{"formula": "LuSc₃C₂F₄", "sg": "Cm", "xc": "PBEsol", "E_f [eV/atom]": -2.46}
{"formula": "InGaAlAs₃", "sg": "P3m1", "case": "neutral aluminum vacancy, 24-site supercell", "xc": "optPBE-vdW", "theoretical gap between the highest occupied and lowest unoccupied levels [eV]": 0.000}
{"formula": "KSnFBr₂", "sg": "P2₁/m", "xc": "SCAN", "conduction-band effective mass [m_0]": 0.57}
{"formula": "Rb₂CaZn₂Se₄", "sg": "C2/m", "xc": "PBEsol", "shear modulus (VRH average) [GPa]": 17.00, "Hill Young's modulus EH [GPa]": 42.39, "Poisson's ratio from the Hill-averaged bulk and shear moduli": 0.247, "longitudinal wave speed cL in a polycrystal [km/s]": 3.365, "shear sound speed (polycrystalline) [km/s]": 1.952, "Debye temperature from elastic wave velocities [K]": 214.5}